DFT results

1T-niobium ditelluride (-1.5% axial strain in the [1-100] direction) was studied in SCAN, where its calculated energy band gap equals 0.00 eV. Measurements on unstrained NbTe2 (phase not stated) find a band gap of 0 eV (metallic, no gap).